Calculated properties

Formula  Case  Functional  Remark  Standard ΔG at 25 °C [kJ/mol]
aqueous conversion of [Ta(C9H6NO)(OH)4] (distorted octahedral, singlet, ligand bound by 1 phenolic O and 1 ring N) to [Ta(C9H7NO)(OH)5] (octahedral, singlet, ligand bound by 1 phenolic O, protonated at ring N)  balanced by liquid water; ligand, in any protonation state: 8-hydroxyquinolinate  LC-ωPBE-D3(BJ)/SMD//B3LYP-D4 with no outer waters  not checked against measurements  29.0
aqueous conversion of [Ta(C6H6NO6)(OH)2(H2O)] (pentagonal bipyramidal, singlet, ligand bound by 1 amine N and 3 carboxyl O) to [Ta(C6H6NO6)(OH)2] (octahedral, singlet, ligand bound by 1 amine N and 3 carboxyl O)  balanced by liquid water; ligand, in any protonation state: nitrilotriacetate  r²SCAN-D4/SMD//B3LYP-D4 with no outer waters  not checked against measurements  14.4
aqueous conversion of [Co(C2H6NO)(H2O)4]²⁺ (octahedral, singlet, ligand bound by 1 alcohol O and 1 amine N) to [Co(C2H7NO)(OH)(H2O)3]²⁺ (octahedral, quintet, ligand bound by 1 alcohol OH and 1 amine N, protonated at coordinated alcohol O)  balanced by liquid water; ligand, in any protonation state: ethanolamine  r²SCAN-D4/SMD//B3LYP-D4 with no outer waters  not checked against measurements  35.6
aqueous conversion of [GeF(OH)(H2O)2] (seesaw, singlet) to [GeF(OH)(H2O)] (trigonal pyramidal, singlet)  balanced by liquid water  PBE0-D3(BJ)/SMD//B3LYP-D4 with no outer waters  not checked against measurements  -16.2
aqueous conversion of [Hf(C2H4NO2)(OH)2(H2O)3]⁺ (pentagonal bipyramidal, singlet, ligand bound by 1 amine N and 1 carboxyl O) to [Hf(C2H5NO2)(OH)3(H2O)2]⁺ (octahedral, singlet, ligand bound by 1 carboxyl O, protonated at amine N)  balanced by liquid water; ligand, in any protonation state: glycinate  PBE0-D3(BJ)/SMD//B3LYP-D4 with no outer waters  not checked against measurements  -3.3
aqueous conversion of [Ge(HPO4)(H2PO4)(OH)3(H2O)]²⁻ (octahedral, singlet, ligand bound by 2 phosphoryl O, protonated at phosphoryl O ×3) to [Ge(HPO4)2(OH)2]²⁻ (tetrahedral, singlet, ligand bound by 2 phosphoryl O, protonated at phosphoryl O ×2)  balanced by liquid water; ligand, in any protonation state: phosphate  r²SCAN-D4/SMD//B3LYP-D4 with no outer waters  not checked against measurements  -3.7
aqueous conversion of [Bi(C2H3N3)2(H2O)6]³⁺ (square antiprismatic, singlet, ligand bound by 2 ring N, protonated at ring N ×2) to [Bi(C2H3N3)2(H2O)5]³⁺ (pentagonal bipyramidal, singlet, ligand bound by 2 ring N, protonated at ring N ×2)  balanced by liquid water; ligand, in any protonation state: 1,2,4-triazole  r²SCAN-D4/SMD//B3LYP-D4 with no outer waters  not checked against measurements  9.9
the aqueous conversion of [Cu(C4H4O5)(H2O)3]⁻ (roughly seesaw, singlet, ligand bound by 1 carboxyl O, protonated at alcohol O) to [Cu(C4H4O5)(H2O)2]⁻ (T-shaped, singlet, ligand bound by 1 carboxyl O, protonated at alcohol O)  balanced by liquid water; ligand, in any protonation state: L-malate  PBE0-D3(BJ)/SMD//B3LYP-D4 with no outer waters  not checked against measurements  6.0
aqueous conversion of [MoO(C3H2O4)(OH)(H2O)2] (octahedral, doublet, ligand bound by 2 carboxyl O) to [MoO(C3H3O4)(OH)2(H2O)2] (octahedral, doublet, ligand bound by 1 carboxyl O, protonated at carboxyl O)  balanced by liquid water; ligand, in any protonation state: malonate  ωB97M-V/SMD//B3LYP-D4 with 12 explicit outer waters and a learned potential's vibrations  not checked against measurements; unsure by about 10 kJ/mol  17.0
aqueous conversion of [In(C2H3N3)2(OH)(H2O)3]²⁺ (octahedral, singlet, ligand bound by 2 ring N, protonated at ring N ×2) to [In(C2H2N3)(C2H3N3)(H2O)4]²⁺ (octahedral, singlet, ligand bound by 2 ring N, protonated at ring N)  balanced by liquid water; ligand, in any protonation state: 1,2,4-triazole  PBE0-D3(BJ)/SMD//B3LYP-D4 with no outer waters  not checked against measurements  5.2
the aqueous conversion of [Ba(C2H3O2)(H2O)8]⁺ (tricapped trigonal prismatic, singlet, ligand bound by 1 carboxyl O) to [Ba(C2H3O2)(H2O)6]⁺ (dodecahedral, singlet, ligand bound by 2 carboxyl O)  balanced by liquid water; ligand, in any protonation state: acetate  PBE0-D3(BJ)/SMD//B3LYP-D4 with no outer waters  not checked against measurements  -13.8
aqueous conversion of [Sn(C2H8NO)2(OH)2]²⁺ (distorted seesaw, singlet, ligand bound by 2 alcohol OH, protonated at amine N ×2 and coordinated alcohol O ×2) to [Sn(C2H7NO)(C2H8NO)(OH)]²⁺ (seesaw, singlet, ligand bound by 2 alcohol OH and 1 amine N, protonated at amine N and coordinated alcohol O ×2)  balanced by liquid water; ligand, in any protonation state: ethanolamine  ωB97M-V/SMD//B3LYP-D4 with no outer waters  not checked against measurements  -0.7
aqueous conversion of [La(SO4)(H2O)8]⁺ (capped square antiprismatic, singlet, ligand bound by 1 sulfuryl O) to [La(SO4)(H2O)7]⁺ (square antiprismatic, singlet, ligand bound by 1 sulfuryl O)  balanced by liquid water; ligand, in any protonation state: sulfate  LC-ωPBE-D3(BJ)/SMD//B3LYP-D4 with no outer waters  not checked against measurements  -11.8
aqueous conversion of [Mn(C5H7O2)(OH)(H2O)2] (distorted trigonal bipyramidal, sextet, ligand bound by 2 carbonyl O) to [Mn(C5H7O2)(OH)(H2O)] (tetrahedral, sextet, ligand bound by 2 carbonyl O)  balanced by liquid water; ligand, in any protonation state: acetylacetonate  PBE0-D3(BJ)/SMD//B3LYP-D4 with no outer waters  not checked against measurements  2.6
aqueous conversion of [WO(C6H4O2)(C6H5O2)2] (distorted octahedral, singlet, ligand bound by 4 phenolic O and 1 phenolic OH, protonated at coordinated phenolic O and phenolic O) to [WO(C6H4O2)(C6H5O2)2(H2O)] (octahedral, singlet, ligand bound by 4 phenolic O, protonated at phenolic O ×2)  balanced by liquid water; ligand, in any protonation state: catecholate  ωB97M-V/SMD//B3LYP-D4 with no outer waters  not checked against measurements  15.7
aqueous conversion of [Hf(C9H6NO)(OH)(H2O)5]²⁺ (square antiprismatic, singlet, ligand bound by 1 phenolic O and 1 ring N) to [Hf(C9H7NO)(OH)2(H2O)4]²⁺ (capped octahedral, singlet, ligand bound by 1 phenolic O, protonated at ring N)  balanced by liquid water; ligand, in any protonation state: 8-hydroxyquinolinate  ωB97M-V/SMD//B3LYP-D4 with 12 explicit outer waters and a learned potential's vibrations  not checked against measurements; unsure by about 10 kJ/mol  22.0